a bilayer of α-In2Se3-type Al2Se3 (fourfold side up) on α-In2Se3-type Al2Se3 (fourfold side down) in AbBcA AbCcA stacking (site order: bottom to top, uppercase = anion) was studied in r2SCAN+rVV10 (remark: not checked against measurements), where its energy relative to AbBcA BcAaB stacking equals 70.79 meV per unit cell and its interlayer spacing between the facing atomic planes equals 3.936 Å.